Relaxed structures from a DFT study of Pt on Si's site next to Te on Si's site in Si (Fd-3m)

They can include metastable forms and reference structures, such as a clean host or a free molecule. Learned potentials proposed many of the starting structures, and made any amorphous part.

A periodic cell (PtSi254Te, charge +2), relaxed in DD-r2SCAN (8.5% exact exchange):
256
Lattice="-10.8755 10.8755 10.8755 10.8755 -10.8755 10.8755 10.8755 10.8755 -10.8755" pbc="T T T"
Si 10.875 10.873 -10.87
Si 9.514 9.514 -9.514
Si 8.157 10.873 -8.153
Si 6.796 9.517 -6.796
Si 12.229 9.514 -6.8
Si 6.801 14.945 -6.794
Si 8.151 8.153 -5.44
Si 13.587 8.153 -5.447
Si 5.445 10.874 -5.429
Si 10.874 10.873 -5.438
Si 5.446 16.302 -5.423
Si 4.078 4.104 -4.052
Si 6.794 6.796 -4.079
Si 12.231 6.793 -4.087
Si 4.08 9.519 -4.076
Si 9.51 9.518 -4.083
Si 6.807 12.234 -4.065
Si 4.076 14.949 -4.072
Si 13.582 5.385 -2.772
Si 5.429 2.718 -2.719
Si 8.15 5.435 -2.722
Si 2.714 5.454 -2.703
Si 10.86 8.148 -2.73
Si 5.436 8.157 -2.719
Si 2.721 10.879 -2.72
Si 8.17 10.871 -2.7
Si 5.441 13.592 -2.713
Si 4.078 1.36 -1.353
Si 6.794 4.077 -1.36
Si 12.231 4.069 -1.363
Si 17.682 4.059 -1.369
Si 14.991 6.708 -1.449
Si 4.08 6.806 -1.351
Si 9.507 6.798 -1.358
Si 1.365 9.52 -1.359
Si 6.794 9.517 -1.358
Si 4.077 12.236 -1.359
Si 20.386 1.355 -1.349
Si 1.364 4.083 -1.349
Si 13.478 7.954 -0.202
Si 5.437 0.001 0.003
Si 16.309 0 0.004
Si 2.721 2.719 0.005
Si 8.151 2.717 -0.003
Si 13.587 2.71 -0.003
Si 19.033 2.709 0.008
Si 0.009 5.437 0.008
Si 5.436 5.437 0
Si 10.86 5.427 -0.008
Si 16.319 5.401 -0.007
Si 2.719 8.161 0.004
Si 8.148 8.156 0
Si 0.009 10.882 -0.003
Si 5.435 10.876 0
Si 2.72 13.603 -0.007
Si 0.002 16.319 -0.003
Si 4.078 -1.36 1.359
Si 9.514 -1.357 1.358
Si 14.954 -1.36 1.359
Si 1.369 1.349 1.36
Si 6.796 1.361 1.36
Si 12.229 1.356 1.357
Si 17.672 1.353 1.364
Si -1.328 4.046 1.355
Si 4.08 4.08 1.362
Si 9.51 4.073 1.361
Si 14.956 4.058 1.357
Si 1.365 6.798 1.364
Si 6.794 6.798 1.361
Si 12.214 6.776 1.382
Si -1.339 9.514 1.357
Si 4.079 9.516 1.359
Si 9.498 9.522 1.365
Si 1.362 12.241 1.357
Si 6.791 12.236 1.359
Si -1.355 14.96 1.361
Si 4.075 14.956 1.358
Si 1.358 17.674 1.36
Si 5.433 -2.715 2.718
Si 10.875 -2.713 2.716
Si 16.313 -2.716 2.719
Si 2.723 -0.005 2.719
Si 8.157 0.003 2.716
Si 13.599 0 2.714
Si 0.018 2.7 2.725
Si 5.445 2.728 2.718
Si 10.874 2.718 2.716
Si 16.316 2.71 2.726
Si -2.666 5.385 2.731
Si 2.721 5.437 2.722
Si 13.6 5.418 2.713
Si 8.17 5.457 2.714
Si 0.009 8.153 2.726
Si 5.435 8.157 2.719
Si 10.902 8.216 2.715
Si -2.7 10.869 2.713
Si 2.718 10.871 2.714
Si 8.145 10.884 2.728
Si 0 13.595 2.716
Si 5.432 13.595 2.716
Si 2.715 16.312 2.716
Si -0.009 19.025 2.718
Si 9.511 -4.068 4.073
Si 14.954 -4.072 4.079
Si 6.796 -1.355 4.072
Si 12.245 -1.359 4.068
Si -1.359 1.357 4.079
Si 4.08 1.365 4.075
Si 9.517 1.361 4.076
Si 14.956 1.356 4.084
Si 1.361 4.077 4.079
Si 6.807 4.092 4.078
Si 12.232 4.074 4.08
Si -1.351 6.793 4.082
Si 4.077 6.798 4.08
Si 9.536 6.822 4.083
Si 14.931 6.776 4.099
Si -4.058 9.539 4.098
Si 1.362 9.514 4.084
Si 6.791 9.516 4.079
Si -1.356 12.237 4.08
Si 4.078 12.225 4.068
Si 9.477 12.256 4.099
Si 1.358 14.953 4.076
Si 6.786 14.959 4.073
Si -1.373 17.663 4.078
Si 4.074 17.673 4.072
Si 16.304 -5.438 5.437
Si 8.157 -2.711 5.428
Si 13.597 -2.713 5.438
Si 5.441 0.007 5.429
Si 10.894 0.006 5.419
Si -2.714 2.713 5.446
Si 2.721 2.72 5.437
Si 8.161 2.728 5.432
Si 13.597 2.718 5.439
Si 0.005 5.433 5.446
Si 5.441 5.443 5.436
Si 10.881 5.447 5.432
Si 2.72 8.149 5.447
Si 8.157 8.165 5.437
Si 0 10.873 5.439
Si 5.432 10.873 5.438
Si -2.728 13.589 5.432
Si 2.713 13.576 5.419
Si -0.009 16.308 5.432
Si 5.429 16.312 5.428
Si 10.859 -5.411 5.454
Si -2.708 8.148 5.452
Si 10.822 10.923 5.491
Si 8.129 13.61 5.454
Si 9.511 -6.793 6.802
Si 6.807 -4.088 6.778
Si 12.239 -4.068 6.802
Si 4.08 -1.362 6.776
Si 9.548 -1.364 6.765
Si 1.357 1.362 6.793
Si 6.801 1.363 6.788
Si 12.237 1.361 6.796
Si -1.358 4.077 6.804
Si 4.076 4.084 6.792
Si 9.517 4.085 6.796
Si -4.08 6.798 6.806
Si 1.36 6.787 6.811
Si 6.798 6.8 6.796
Si 12.23 6.822 6.777
Si -6.803 9.522 6.815
Si -1.355 9.518 6.803
Si 4.075 9.514 6.799
Si 9.49 9.516 6.823
Si -4.103 12.24 6.777
Si 1.358 12.233 6.796
Si 6.786 12.23 6.802
Si 4.082 14.922 6.765
Si -1.366 14.952 6.796
Si 5.444 -2.725 8.12
Si 2.725 -0.006 8.137
Si 8.209 0.012 8.104
Si 5.446 2.734 8.146
Si 13.599 5.457 8.142
Si -2.738 10.871 8.142
Si 10.859 -8.141 8.184
Si 8.155 -5.437 8.158
Si 10.885 -2.711 8.156
Si 0.005 2.713 8.166
Si 10.881 2.728 8.151
Si -2.716 5.435 8.163
Si 2.723 5.424 8.175
Si 8.159 5.444 8.154
Si -5.438 8.156 8.165
Si 0.002 8.153 8.162
Si 5.437 8.158 8.156
Si 10.876 8.165 8.156
Si -8.166 10.884 8.168
Si 2.715 10.873 8.156
Si 8.14 10.88 8.173
Si -0.009 13.589 8.151
Si 5.429 13.585 8.156
Si 6.886 -1.397 9.427
Si 9.535 -4.088 9.506
Si 1.339 -1.337 9.495
Si -1.34 1.364 9.541
Si 4.055 1.38 9.495
Si 9.525 1.363 9.512
Si -4.078 4.077 9.518
Si 1.354 4.058 9.541
Si 6.796 4.087 9.517
Si 12.235 4.092 9.506
Si -6.799 6.798 9.519
Si -1.359 6.796 9.518
Si 4.077 6.8 9.517
Si 9.517 6.8 9.515
Si -9.517 9.516 9.522
Si -4.08 9.517 9.519
Si 1.358 9.517 9.517
Si 6.788 9.514 9.525
Si -1.373 12.234 9.506
Si 4.074 12.229 9.517
Si 5.64 0.117 10.673
Si 8.193 -2.725 10.869
Si 0.027 -0.004 10.935
Si -2.719 2.718 10.884
Si 2.722 2.692 10.935
Si 8.167 2.734 10.867
Si -5.438 5.437 10.877
Si 0 5.437 10.884
Si 5.438 5.446 10.875
Si -8.157 8.157 10.878
Si -2.719 8.157 10.877
Si 2.718 8.159 10.875
Si 8.157 8.158 10.876
Si -0.009 10.874 10.868
Te 4.225 -1.506 12.089
Si 6.886 -4.167 12.197
Si -1.386 4.104 12.235
Si 4.072 4.096 12.241
Si -4.088 6.806 12.232
Si 1.358 6.803 12.235
Si 6.796 6.8 12.236
Si 6.818 1.38 12.258
Si 1.319 1.399 12.373
Pt 2.723 -0.005 13.59
Si 5.378 2.692 13.591
Si -0.053 2.772 13.642
Si 2.71 5.449 13.603
Si 8.137 5.424 13.59
Si -2.736 5.454 13.599
Si 5.64 -2.921 13.711
Si 1.319 -1.221 14.994
Si 3.939 1.399 14.994
Si 1.338 4.117 14.975
Si 6.772 4.058 14.958
Si 2.722 -2.659 16.286
Si 5.378 -0.004 16.286
Si 2.671 2.772 16.366
Si 1.338 1.38 17.712

A periodic cell (PtSi254Te, charge +1, net moment 1 μB), relaxed in DD-r2SCAN (8.5% exact exchange):
256
Lattice="-10.8755 10.8755 10.8755 10.8755 -10.8755 10.8755 10.8755 10.8755 -10.8755" pbc="T T T"
Si 10.874 10.873 -10.874
Si 8.161 10.88 -8.16
Si 6.816 9.512 -6.792
Si 12.234 9.512 -6.794
Si 8.176 8.154 -5.438
Si 14.949 4.076 -4.077
Si 6.833 6.79 -4.074
Si 12.235 6.802 -4.085
Si 9.525 9.521 -4.077
Si 6.811 12.25 -4.073
Si 4.079 14.965 -4.08
Si 4.266 9.624 -3.903
Si 10.88 2.718 -2.718
Si 16.31 2.717 -2.716
Si 8.175 5.427 -2.709
Si 13.595 5.449 -2.729
Si 10.881 8.161 -2.72
Si 8.166 10.879 -2.717
Si 5.437 13.603 -2.723
Si 2.751 5.356 -2.644
Si 5.519 8.124 -2.644
Si 9.512 1.363 -1.363
Si 14.947 1.362 -1.353
Si 6.798 4.077 -1.359
Si 12.234 4.098 -1.375
Si 17.668 4.077 -1.358
Si 9.525 6.804 -1.358
Si 1.364 9.51 -1.355
Si 4.082 12.245 -1.359
Si 4.074 17.673 -1.361
Si 1.35 4.03 -1.315
Si 4.083 6.792 -1.333
Si 6.845 9.525 -1.314
Si 10.864 0.011 0.001
Si 16.29 0.004 0.027
Si 2.722 2.69 0.028
Si 8.154 2.721 0
Si 13.593 2.75 -0.023
Si -0.002 5.437 0.002
Si 5.445 5.429 0.014
Si 10.879 5.447 -0.004
Si 2.719 8.156 0.011
Si 8.185 8.153 0.028
Si 5.438 10.876 0.002
Si 2.714 13.597 -0.002
Si 5.432 16.313 -0.002
Si 2.716 19.03 -0.001
Si 6.772 1.372 1.348
Si 12.218 1.413 1.324
Si 9.503 4.102 1.349
Si 14.892 -1.335 1.407
Si 1.354 1.343 1.376
Si 17.67 1.363 1.362
Si -1.363 4.079 1.362
Si 4.07 4.079 1.367
Si 14.954 4.085 1.357
Si 1.354 6.796 1.364
Si 6.796 6.804 1.367
Si 12.237 6.802 1.36
Si 4.079 9.52 1.364
Si 9.532 9.521 1.377
Si 1.36 12.233 1.355
Si 6.796 12.238 1.362
Si 4.075 14.953 1.358
Si 1.359 17.664 1.35
Si -1.359 20.388 1.359
Si 16.329 -2.691 2.699
Si 10.771 -2.637 2.738
Si 2.719 -0.008 2.728
Si 8.123 0.014 2.698
Si 13.515 0.103 2.734
Si 0 2.721 2.72
Si 5.428 2.724 2.723
Si 16.33 2.74 2.715
Si 10.861 2.751 2.698
Si -2.713 5.447 2.718
Si 2.714 5.44 2.723
Si 8.15 5.447 2.723
Si 13.597 5.443 2.717
Si 0 8.16 2.72
Si 5.434 8.16 2.723
Si 10.882 8.156 2.728
Si -2.717 10.873 2.716
Si 2.715 10.875 2.72
Si 8.154 10.875 2.72
Si 0.001 13.591 2.716
Si 5.427 13.588 2.718
Si -2.711 16.308 2.714
Si 2.716 16.311 2.717
Si 0.003 19.028 2.713
Pt 12.24 -1.364 4
Si 9.478 1.396 4.034
Si 6.787 -1.355 4.07
Si -1.358 1.362 4.08
Si 4.073 1.362 4.082
Si 14.953 1.39 4.064
Si -4.069 4.093 4.08
Si 1.357 4.08 4.082
Si 6.784 4.091 4.077
Si 12.229 4.088 4.07
Si -1.356 6.802 4.08
Si 4.074 6.801 4.081
Si 9.513 6.802 4.082
Si -4.075 9.514 4.076
Si 1.364 9.511 4.08
Si 6.795 9.518 4.082
Si -1.34 12.215 4.074
Si 4.073 12.231 4.08
Si 9.513 12.233 4.08
Si -4.027 14.902 4.068
Si 1.361 14.95 4.076
Si 6.782 14.944 4.08
Si -1.351 17.666 4.072
Si 4.074 17.67 4.076
Si 10.87 0 5.265
Si 2.719 -2.718 5.436
Si 8.136 -2.726 5.429
Si 0.004 0.006 5.439
Si 5.433 0 5.436
Si 16.337 0.031 5.41
Si -2.71 2.73 5.436
Si 2.717 2.724 5.442
Si 8.14 2.734 5.43
Si 13.601 2.737 5.429
Si -5.434 5.445 5.437
Si 0.002 5.442 5.441
Si 5.43 5.445 5.442
Si 10.874 5.441 5.436
Si -2.717 8.158 5.439
Si 2.719 8.156 5.442
Si 8.151 8.158 5.442
Si -5.436 10.87 5.436
Si 0.01 10.865 5.442
Si 5.432 10.873 5.44
Si 10.869 10.871 5.439
Si -2.687 13.562 5.443
Si 2.717 13.592 5.439
Si 8.145 13.585 5.436
Si 0.005 16.31 5.436
Si 5.43 16.309 5.437
Te 13.71 -2.835 5.543
Si -5.353 16.228 5.472
Si 9.548 -1.357 6.714
Si 12.231 1.324 6.712
Si 6.784 -4.08 6.796
Si 4.075 -1.358 6.795
Si 1.36 1.368 6.804
Si 6.8 1.358 6.787
Si -1.355 4.085 6.802
Si 4.077 4.082 6.802
Si 9.517 4.074 6.786
Si -4.077 6.801 6.799
Si 1.359 6.799 6.803
Si 6.793 6.798 6.802
Si 12.232 6.799 6.795
Si -1.358 9.514 6.8
Si 4.076 9.515 6.803
Si 9.507 9.515 6.804
Si -4.073 12.223 6.795
Si 1.361 12.232 6.8
Si 6.79 12.23 6.802
Si -6.791 14.918 6.802
Si -1.349 14.948 6.795
Si 12.126 -4.266 6.972
Si 8.181 -0.006 8.12
Si 10.88 2.692 8.119
Si -5.449 8.155 8.147
Si 8.147 -5.437 8.153
Si 5.433 -2.717 8.154
Si 10.852 -2.695 8.161
Si 2.718 0.002 8.155
Si 13.569 0.022 8.16
Si 0.002 2.732 8.168
Si 5.44 2.717 8.153
Si -2.717 5.441 8.16
Si 2.718 5.443 8.166
Si 8.158 5.434 8.152
Si 13.592 5.441 8.154
Si 0 8.158 8.162
Si 5.432 8.157 8.165
Si 10.873 8.156 8.155
Si -2.719 10.871 8.158
Si 2.717 10.875 8.162
Si 8.144 10.873 8.167
Si -5.428 13.576 8.166
Si 4.077 -4.075 9.515
Si 9.505 -4.082 9.517
Si 1.362 -1.356 9.517
Si 6.812 -1.36 9.492
Si -1.355 1.365 9.52
Si 4.082 1.359 9.511
Si 9.522 1.352 9.494
Si -4.078 4.082 9.518
Si 1.358 4.097 9.535
Si 6.798 4.077 9.511
Si 12.235 4.062 9.491
Si -1.362 6.803 9.522
Si 4.068 6.807 9.53
Si 9.516 6.793 9.51
Si -4.098 9.516 9.5
Si 1.35 9.525 9.523
Si 6.779 9.516 9.534
Si 12.231 9.513 9.516
Si -6.805 12.225 9.517
Si 9.51 12.229 9.519
Si 8.155 -8.156 10.875
Si 5.438 -5.433 10.874
Si 2.72 -2.717 10.875
Si 8.153 -2.715 10.874
Si 0.002 0.001 10.877
Si 5.448 -0.002 10.861
Si 10.873 0.001 10.87
Si -2.72 2.72 10.875
Si 2.717 2.715 10.871
Si 8.161 2.714 10.862
Si 5.435 5.44 10.871
Si 10.877 5.426 10.86
Si -0.004 5.462 10.904
Si -2.75 8.157 10.853
Si 2.705 8.17 10.893
Si 8.16 8.157 10.87
Si -5.448 10.871 10.871
Si 6.797 -4.076 12.233
Si 4.086 -1.36 12.226
Si 9.517 -1.36 12.23
Si 1.362 1.359 12.235
Si 6.803 1.354 12.224
Si -1.364 4.081 12.238
Si 4.083 4.07 12.225
Si 9.521 4.071 12.224
Si -4.086 6.797 12.232
Si 6.805 6.792 12.225
Si -6.803 9.513 12.235
Si -1.414 9.533 12.2
Si 1.334 6.861 12.285
Si 5.439 -2.717 13.592
Si 2.722 -0.004 13.589
Si -0.005 2.714 13.591
Si 5.442 2.71 13.589
Si -2.74 5.421 13.591
Si 2.691 5.422 13.574
Si -5.445 8.154 13.593
Si 4.27 6.605 14.845
Si 4.084 1.35 14.948
Si -1.391 6.798 14.94
Si 4.08 -4.075 14.952
Si 1.362 -1.359 14.957
Si 1.362 4.06 14.959
Si 2.718 -2.72 16.311
Si 2.721 2.699 16.313
Si -0.032 5.414 16.285
Si 4.072 -1.361 17.666
Si 1.353 1.35 17.674
Si -1.375 4.064 17.678
Si 2.714 -0.006 19.031
Si -0.004 2.709 19.034

A periodic cell (PtSi254Te), relaxed in DD-r2SCAN (8.5% exact exchange):
256
Lattice="-10.8755 10.8755 10.8755 10.8755 -10.8755 10.8755 10.8755 10.8755 -10.8755" pbc="T T T"
Si 10.865 10.871 -10.864
Si 10.855 8.156 -8.146
Si 9.479 6.818 -6.776
Si 12.221 9.515 -6.792
Si 9.504 12.241 -6.793
Si 5.457 5.428 -5.405
Si 10.855 5.448 -5.438
Si 8.1 8.179 -5.415
Si 13.585 8.156 -5.438
Si 10.857 10.873 -5.435
Si 9.495 4.095 -4.073
Si 14.949 4.083 -4.078
Si 12.221 6.802 -4.079
Pt 4.295 9.539 -4.056
Si 9.489 9.525 -4.07
Si 6.808 12.288 -4.098
Si 4.086 14.961 -4.077
Si 6.725 6.862 -4.022
Si 2.932 10.84 -2.752
Si 5.441 2.714 -2.712
Si 10.864 2.73 -2.723
Si 16.312 2.725 -2.721
Si 2.747 5.409 -2.679
Si 13.588 5.446 -2.724
Si 8.124 5.46 -2.716
Si 10.857 8.159 -2.721
Si 8.11 10.874 -2.721
Si 5.458 13.618 -2.712
Si 2.722 16.315 -2.719
Si 5.358 8.169 -2.549
Si 4.078 1.356 -1.354
Si 14.953 1.364 -1.363
Si 12.228 4.086 -1.366
Si 9.504 6.801 -1.353
Si 1.467 9.526 -1.402
Si 12.224 9.515 -1.364
Si 9.492 12.225 -1.369
Si 1.371 14.947 -1.36
Si 1.354 20.391 -1.351
Si 1.353 4.06 -1.344
Si 6.796 4.074 -1.349
Si 4.099 6.73 -1.266
Si 6.808 9.496 -1.306
Si 4.117 12.257 -1.336
Si 5.437 -0.002 0.006
Si 16.317 0.006 -0.005
Si 2.721 2.705 0.015
Si 8.159 2.714 0.003
Si 13.596 2.734 -0.013
Si 0.005 5.438 0.009
Si 10.871 5.441 -0.003
Si 2.728 8.138 0.021
Si 8.178 8.159 0.036
Si 0.049 10.861 -0.031
Si 5.458 10.882 0.025
Si 10.861 10.872 -0.007
Si 2.733 13.602 0.008
Si 8.151 13.594 0
Si 0.005 16.308 -0.002
Si 2.712 19.032 0.008
Si 5.444 5.377 0.064
Si 12.229 1.375 1.341
Si 14.953 4.122 1.32
Si -1.331 9.52 1.342
Si 4.073 -1.359 1.365
Si 20.372 -1.354 1.376
Si 1.353 1.353 1.367
Si 6.798 1.357 1.366
Si 17.672 1.37 1.355
Si 4.078 4.039 1.404
Si -1.361 4.079 1.362
Si 9.515 4.08 1.36
Si 1.361 6.795 1.376
Si 6.803 6.79 1.373
Si 12.231 6.804 1.356
Si 4.086 9.517 1.367
Si 9.532 9.513 1.383
Si 1.371 12.234 1.353
Si 6.802 12.242 1.379
Si -1.357 14.954 1.36
Si 4.078 14.964 1.37
Si 1.348 17.674 1.368
Si 5.435 -2.716 2.724
Si 16.332 -2.686 2.709
Si 2.712 -0.006 2.728
Si 8.161 -0.001 2.723
Si 13.623 0.04 2.69
Si 19 0.003 2.74
Si -0.005 2.716 2.723
Si 5.439 2.692 2.75
Si 10.881 2.728 2.719
Si 16.32 2.783 2.658
Si -2.716 5.448 2.716
Si 2.719 5.429 2.731
Si 8.16 5.435 2.73
Si 13.595 5.449 2.71
Si 0.002 8.159 2.725
Si 5.44 8.152 2.725
Si 10.887 8.157 2.733
Si -2.702 10.873 2.707
Si 2.722 10.875 2.721
Si 8.159 10.872 2.727
Si 0.005 13.592 2.713
Si 5.435 13.6 2.727
Si -2.719 16.317 2.722
Si 2.714 16.32 2.726
Si 12.095 -1.268 3.915
Si 14.975 1.452 4.011
Si 4.074 -4.074 4.083
Si 6.797 -1.357 4.081
Si 17.602 -1.303 4.142
Si 4.074 1.342 4.096
Si 9.524 1.366 4.079
Si -4.073 4.091 4.071
Si 1.356 4.075 4.085
Si 6.801 4.072 4.087
Si 12.236 4.094 4.077
Si -1.358 6.803 4.08
Si 4.081 6.793 4.083
Si 9.518 6.798 4.085
Si -4.07 9.517 4.068
Si 1.363 9.519 4.08
Si 6.795 9.514 4.083
Si -1.355 12.236 4.074
Si 4.073 12.24 4.082
Si 9.514 12.226 4.085
Si -4.074 14.95 4.078
Si 1.348 14.962 4.08
Si 6.791 14.955 4.085
Si 5.435 -5.433 5.441
Te 13.57 -2.77 5.387
Si 8.156 -2.718 5.439
Si 5.44 -0.006 5.448
Si 16.235 0.17 5.449
Si 2.714 2.712 5.443
Si 8.165 2.719 5.445
Si 13.604 2.739 5.419
Si -2.697 2.755 5.44
Si 5.44 5.432 5.442
Si 10.878 5.443 5.44
Si 0.011 5.452 5.439
Si -2.72 8.159 5.437
Si 2.723 8.159 5.438
Si 8.156 8.156 5.441
Si -5.433 10.872 5.433
Si 0.001 10.878 5.438
Si 5.429 10.872 5.437
Si 10.877 10.87 5.442
Si -2.715 13.592 5.438
Si 2.712 13.602 5.438
Si 8.134 13.571 5.436
Si 10.889 0.023 5.463
Si 6.797 -4.076 6.799
Si 4.074 -1.364 6.793
Si 9.526 -1.364 6.793
Si 12.344 1.316 6.807
Si 1.348 1.354 6.796
Si 6.806 1.355 6.799
Si -1.343 4.102 6.795
Si 4.08 4.071 6.797
Si 9.545 4.06 6.801
Si -4.08 6.802 6.795
Si 1.368 6.804 6.796
Si 6.806 6.787 6.799
Si 12.238 6.799 6.801
Si -6.797 9.516 6.795
Si -1.36 9.519 6.794
Si 4.078 9.514 6.798
Si 9.515 9.513 6.801
Si -4.08 12.234 6.793
Si 1.353 12.243 6.797
Si 6.783 12.223 6.801
Si 12.095 -4.241 6.889
Si 2.711 -0.01 8.147
Si 10.925 2.687 8.142
Si 8.161 -5.434 8.156
Si 5.44 -2.709 8.15
Si 10.889 -2.694 8.18
Si 8.172 0.001 8.158
Si -0.014 2.712 8.153
Si 5.442 2.714 8.156
Si -2.716 5.446 8.153
Si 2.717 5.431 8.152
Si 8.173 5.425 8.154
Si -5.446 8.156 8.153
Si 0.002 8.16 8.151
Si 5.442 8.151 8.153
Si 10.877 8.156 8.159
Si -8.156 10.871 8.163
Si -2.722 10.876 8.154
Si 2.719 10.882 8.152
Si 8.154 10.872 8.157
Si 6.798 -6.791 9.514
Si 4.074 -4.06 9.499
Si 9.524 -4.078 9.523
Si 6.806 -1.358 9.512
Si 4.081 1.341 9.497
Si 9.549 1.352 9.509
Si -4.074 4.097 9.523
Si 1.355 4.067 9.504
Si 6.81 4.071 9.513
Si -6.803 6.801 9.521
Si -1.361 6.803 9.507
Si 4.082 6.788 9.507
Si 9.521 6.793 9.517
Si -4.093 9.519 9.504
Si 1.36 9.52 9.507
Si 6.796 9.512 9.516
Si -1.362 12.237 9.511
Si 9.513 12.229 9.518
Si 5.439 -5.407 10.849
Si 2.713 2.689 10.846
Si 8.159 -8.154 10.871
Si 2.714 -2.714 10.869
Si 8.165 -2.712 10.876
Si 5.442 -0.001 10.871
Si 8.175 2.711 10.868
Si -5.441 5.445 10.881
Si -0.009 5.427 10.859
Si 5.444 5.433 10.868
Si -2.741 8.154 10.853
Si 2.721 8.154 10.857
Si 8.16 8.157 10.873
Si -0.001 10.878 10.864
Si 6.801 -4.07 12.229
Si 4.08 -1.36 12.228
Si 1.355 1.347 12.224
Si 6.81 1.356 12.228
Si 4.087 4.032 12.188
Si -1.362 4.074 12.231
Si -4.085 6.803 12.236
Si 1.356 6.789 12.201
Si 6.802 6.797 12.231
Si -1.393 9.522 12.195
Si 4.073 9.515 12.217
Si 2.688 5.361 13.518
Si -0.057 8.129 13.525
Si 5.44 -2.715 13.589
Si 2.717 -0.005 13.588
Si -0.009 2.702 13.584
Si 5.444 2.712 13.59
Si -2.728 5.431 13.588
Si 4.174 6.625 14.782
Si 4.082 1.35 14.945
Si 1.356 4.045 14.946
Si -1.376 6.792 14.949
Si 4.081 -4.074 14.95
Si 1.368 -1.361 14.961
Si 5.44 -5.432 16.309
Si 2.723 -2.719 16.316
Si 2.721 2.7 16.311
Si -0.057 5.368 16.286
Si 1.36 1.35 17.677
Si -1.393 4.038 17.679
Si 4.073 4.061 17.672
Si -0.001 2.707 19.035
